First-principles data

We ran r²SCAN on a neutral Se vacancy in CdZn3S3Se (Pma2) (32-atom cell, from the pure elements) and found that its ΔE_f is 3.28 eV.
When the (101) surface of NiAuIn4 (P4/mmm) (7.3 Å film) is calculated with r²SCAN, the vacuum work function is 4.20 eV.